DFT results

SrCaZnN2 (I4mm, tetragonal) by DFT-PBEsol -> elastic constant C33 203.4 GPa, elastic constant C44 24.34 GPa, Poisson's ratio νH in the Hill approximation 0.279, longitudinal wave velocity of the polycrystalline aggregate 5.577 km s⁻¹, polycrystalline shear wave velocity 3.087 km s⁻¹, elastic Debye temperature θD 397.0 K